With GGA-PBEsol, we obtain for Ni2Pd2GeSi3 (Pm) an average nearest-neighbor distance at the 10-coordinate Ni site of 2.539 Å.
With GGA-PBE, we obtain for intermetallic NiCu4Al5 (C2/m) an average nearest-neighbor distance at the 10-coordinate Ni site of 2.517 Å.